Simulation summary

When antimony substituting for tin (Sb_Sn) in Ag2La4HgSn [#47] (1 in every 4 substituted) is calculated with hybrid DFT (HSE06), the density of electronic states g(E) within roughly 0.4 eV on either side of the Fermi level is 0.739 states/eV per atom.

We ran DFT (r2SCAN) on ScCr2Pd9 [#123] (remark: not the ground state) and found that its density of electronic states g(E) within roughly 0.4 eV on either side of the Fermi level is 1.002 states/eV per atom, its spin polarisation in the vicinity of the Fermi level is 35.67 % and its largest on-site spin moment is 3.454 Bohr magnetons.

We ran DFT (LDA) on a neutral gallium antisite on the yttrium site (Ga_Y) in Mg3Y3Cu2Ga [#157] (27 atoms per supercell) and found that its density of electronic states g(E) within roughly 0.4 eV on either side of the Fermi level is 0.687 states/eV per atom.

When V3Co4Ga [#69] is calculated with GAM, the density of electronic states g(E) within roughly 0.4 eV on either side of the Fermi level is 0.820 states/eV per atom, the spin polarisation in the vicinity of the Fermi level is 61.81 % and the largest on-site spin moment is 1.303 Bohr magnetons.

When RuCu2Al3 [P4/mmm] is calculated with hybrid DFT (HSE06) (remark: doubtful), the density of electronic states g(E) within roughly 0.4 eV on either side of the Fermi level is 0.167 states/eV per atom.

When La4PdAg3 [Pmm2] is calculated with r2SCAN+SOC, the density of electronic states g(E) within roughly 0.4 eV on either side of the Fermi level is 0.925 states/eV per atom.

When In2Se [P63/mmc] is calculated with DFT (PBEsol) (remark: doubtful), the density of electronic states g(E) within roughly 0.4 eV on either side of the Fermi level is 0.307 states/eV per atom.

When the neutral nitrogen self-interstitial (N_i) in B3N2As [#156] (48 atoms per supercell) is calculated with GFN1-xTB (tight binding), the density of electronic states g(E) within roughly 0.4 eV on either side of the Fermi level is 0.033 states/eV per atom.

We ran DFT (PBEsol) on C substituting for N (next to 6 Nb) in HfTa2Nb3N6 [P-6m2] (1 in 24) and found that its density of electronic states g(E) within roughly 0.4 eV on either side of the Fermi level is 0.257 states/eV per atom.

When Pd substituting for Cu (site 1 of 2) in Cu6InGa [P-6m2] (1 in 36) is calculated with hybrid DFT (HSE06), the density of electronic states g(E) within roughly 0.4 eV on either side of the Fermi level is 0.237 states/eV per atom.

When Ca2RhPd3Ge4 [P-4m2] is calculated with HSE12, the density of electronic states g(E) within roughly 0.4 eV on either side of the Fermi level is 0.320 states/eV per atom.

When Sc2ZnAl2 [P4/mbm] is calculated with hybrid DFT (HSE06), the density of electronic states g(E) within roughly 0.4 eV on either side of the Fermi level is 0.370 states/eV per atom.

When Mg14GaSn [#38] is calculated with hybrid DFT (HSE06), the density of electronic states g(E) within roughly 0.4 eV on either side of the Fermi level is 0.330 states/eV per atom.

We ran hybrid DFT (HSE06) on a neutral Pd vacancy in Pt2Pd [I4/mmm] (27-atom cell) and found that its density of electronic states g(E) within roughly 0.4 eV on either side of the Fermi level is 1.040 states/eV per atom.

We ran DFT (r2SCAN) on Ta7Ir6 [#166] and found that its density of electronic states g(E) within roughly 0.4 eV on either side of the Fermi level is 0.781 states/eV per atom.

We ran rVV10 on Sn3S3Se2Te [#1] and found that its density of electronic states g(E) within roughly 0.4 eV on either side of the Fermi level is 0.204 states/eV per atom.

When Sb substituting for Si in FeAl3Si2 [Pbcn] (1 in 8) is calculated with r2SCAN+rVV10, the density of electronic states g(E) within roughly 0.4 eV on either side of the Fermi level is 0.233 states/eV per atom.

When a neutral arsenic monovacancy (V_As) (site 3 of 4) in Te3As4 [#12] (42 atoms per supercell) is calculated with MS0, the density of electronic states g(E) within roughly 0.4 eV on either side of the Fermi level is 0.278 states/eV per atom.

We ran r2SCAN+D3(BJ)-ATM on boron substituting for carbon (B_C) in AlNbCN [#156] (1 in every 9 substituted) and found that its density of electronic states g(E) within roughly 0.4 eV on either side of the Fermi level is 0.356 states/eV per atom.

We ran hybrid DFT (HSE06) on sulfur substituting for nitrogen (S_N) (site 1 of 2) in Sc10Ge4N3 [#139] (1 in every 6 substituted) and found that its density of electronic states g(E) within roughly 0.4 eV on either side of the Fermi level is 0.543 states/eV per atom.

We ran hybrid DFT (HSE06) on a neutral Zr-on-Al antisite (site 2 of 3) in Zr2NiAl8 [P4/mmm] (44-atom cell) and found that its density of electronic states g(E) within roughly 0.4 eV on either side of the Fermi level is 0.295 states/eV per atom.

We ran OFR2 on lead substituting for arsenic (Pb_As) (next to 6 Hf) in Hf3ZrBi2As2 [#156] (1 in every 8 substituted) and found that its density of electronic states g(E) within roughly 0.4 eV on either side of the Fermi level is 0.380 states/eV per atom.

When aluminum substituting for silicon (Al_Si) (5-fold site) in Sr2Au4ZnSi3 [#21] (1 in every 9 substituted) is calculated with SOGGA11, the density of electronic states g(E) within roughly 0.4 eV on either side of the Fermi level is 0.390 states/eV per atom.

When cobalt substituting for nickel (Co_Ni) in Ni2Si3 [#194] (1 in every 12 substituted) is calculated with OFR2, the density of electronic states g(E) within roughly 0.4 eV on either side of the Fermi level is 0.292 states/eV per atom.

When Si substituting for Ti (11-fold site) in Ti2Sn [P63/mmc] (1 in 24) is calculated with DFT (PBEsol), the density of electronic states g(E) within roughly 0.4 eV on either side of the Fermi level is 0.928 states/eV per atom.

We ran SCAN+rVV10 on a neutral copper monovacancy (V_Cu) (next to 10 Cu and 2 Rh) in RhCu5 [#155] (24 atoms per supercell) and found that its density of electronic states g(E) within roughly 0.4 eV on either side of the Fermi level is 0.519 states/eV per atom.

When Y8SbB18 [#160] (middle dopant pair) is calculated with r2SCAN+SOC, the density of electronic states g(E) within roughly 0.4 eV on either side of the Fermi level is 0.265 states/eV per atom.

We ran vdW-DF-cx on Ge substituting for Si (next to 1 Ni, 1 Si and 7 Zr) in Zr3NiSi3 [C2/m] (16.7% Ge) and found that its density of electronic states g(E) within roughly 0.4 eV on either side of the Fermi level is 0.506 states/eV per atom.

When a neutral Os vacancy (6-fold site) in Sc4Os7Ge6 [Im-3m] (34-atom cell) is calculated with DFT (r2SCAN), the density of electronic states g(E) within roughly 0.4 eV on either side of the Fermi level is 0.644 states/eV per atom.

When a neutral molybdenum monovacancy (V_Mo) (next to 1 Mo and 11 Pd) in Mo3Pd13 [#38] (32 atoms per supercell) is calculated with DFT (PBEsol), the density of electronic states g(E) within roughly 0.4 eV on either side of the Fermi level is 0.993 states/eV per atom.

When B3NPAs [#8] is calculated with HISS, the density of electronic states g(E) within roughly 0.4 eV on either side of the Fermi level is 0.026 states/eV per atom.

When PtSbSe [Pmn21] is calculated with BEEF-vdW (remark: doubtful: the average over energy may be far from the value at the Fermi level itself, and can even change the other way), the density of electronic states g(E) within roughly 0.4 eV on either side of the Fermi level is 0.452 states/eV per atom.